First-principles data

* Fe₂Pd₈Pt [Immm]: r²SCAN avg. Bader charge (Fe) 0.85 e, avg. Bader charge (Pd) -0.18 e, avg. Bader charge (Pt) -0.27 e
* Pr₂Co₃Ge₅ [Ibam]: r²SCAN avg. Bader charge (Pr) 1.53 e, avg. Bader charge (Co) -0.35 e, avg. Bader charge (Ge) -0.40 e
* Sc₃Pd₄Ga [P4/mmm]: r²SCAN avg. Bader charge (Sc) 1.61 e, avg. Bader charge (Pd) -1.26 e, avg. Bader charge (Ga) 0.20 e
* CoPt₁₂Zn₃ [P4/mmm]: r²SCAN avg. Bader charge (Co) 0.80 e, avg. Bader charge (Pt) -0.27 e, avg. Bader charge (Zn) 0.81 e
* AgAuTe [C2/m]: r²SCAN+rVV10 avg. Bader charge (Ag) 0.22 e, avg. Bader charge (Au) -0.25 e, avg. Bader charge (Te) 0.03 e
* Nb5Mo4Rh [P4/mmm]: r²SCAN avg. Bader charge (Nb) 0.71 e, avg. Bader charge (Mo) -0.58 e, avg. Bader charge (Rh) -1.22 e
* La2ScInO [P4/mmm]: r²SCAN avg. Bader charge (La) 1.11 e, avg. Bader charge (Sc) 1.10 e, avg. Bader charge (In) -1.81 e, avg. Bader charge (O) -1.52 e
* Y₂NiRhB₂N₂ [P4̄m2]: r²SCAN avg. Bader charge (Y) 1.93 e, avg. Bader charge (Ni) -0.15 e, avg. Bader charge (Rh) -0.65 e, avg. Bader charge (B) 0.61 e, avg. Bader charge (N) -2.13 e
* ZrCo3P2 [C2/m]: r²SCAN avg. Bader charge (Zr) 1.76 e, avg. Bader charge (Co) -0.05 e, avg. Bader charge (P) -0.81 e
* BaRh₂Ga₂ [Fddd]: r²SCAN avg. Bader charge (Ba) 1.32 e, avg. Bader charge (Rh) -0.86 e, avg. Bader charge (Ga) 0.20 e
* hP12-WB₂: r²SCAN avg. Bader charge (W) 1.06 e, avg. Bader charge (B) -0.53 e
* PrCuAl3 [I4mm]: r²SCAN avg. Bader charge (Pr) 1.37 e, avg. Bader charge (Cu) -2.33 e, avg. Bader charge (Al) 0.32 e
* Pt₄CuGa [C2/m]: r²SCAN avg. Bader charge (Pt) -0.34 e, avg. Bader charge (Cu) 0.40 e, avg. Bader charge (Ga) 0.95 e
* Sc₅Ir₆In [Immm]: r²SCAN avg. Bader charge (Sc) 1.64 e, avg. Bader charge (Ir) -1.48 e, avg. Bader charge (In) 0.70 e
* YScRu [I4mm]: r²SCAN avg. Bader charge (Y) 1.24 e, avg. Bader charge (Sc) 1.20 e, avg. Bader charge (Ru) -2.44 e
* Ba4AsPCl2 [P2/m]: r²SCAN+rVV10 avg. Bader charge (Ba) 1.38 e, avg. Bader charge (As) -1.85 e, avg. Bader charge (P) -1.89 e, avg. Bader charge (Cl) -0.88 e